| Crystal | Space group | Case | Method | Remark | Result |
|---|---|---|---|---|---|
| monoclinic Ta2Ir3Co3 | Pm | same cell size and shape as Mo2Ir3Co3 | r2SCAN | - | average nearest-neighbour interatomic distance 2.580 Å; average Ta-site bond length (12 nearest neighbors) 2.668 Å |
| monoclinic In3Pt2Ga4 | C2/m | same cell size and shape as Mg3Pt2Ga4 | r2SCAN | - | average nearest-neighbour interatomic distance 2.617 Å; average In-site bond length (14 nearest neighbors) 2.967 Å |
| ZrMnPd6 | P4/mmm | on the lattice of TaMnPd6 | r2SCAN | - | net magnetic moment μ 0.56 Bohr magnetons per atom |
| tetragonal MgPt5P | P4/mmm | - | WC | doubtful: it includes the strain energy of another functional's geometry | formation energy -0.59 eV per atom |
| tetragonal NaAu3ZrTe4 | P-42m | - | HSE06 | - | computed electronic band gap 1.44 eV |
| Zr2PtNi | Amm2 | - | LAK | - | computed electronic band gap 0.00 eV |
| monoclinic Ti4N3SO | Cm | under biaxial strain of -0.8% in the (001) plane | PBEsol | - | density of states N(E) averaged over approximately EF ± 0.2 eV 0.382 states/eV per atom; E_strained − E_unstrained 2.028 meV atom⁻¹; average in-plane stress (tensile positive) -3.506 GPa |
| tetragonal carbon disulphide (CS2) | P42/mnm | 2 GPa | rVV10 | - | volume per atom 22.0 Å³/atom |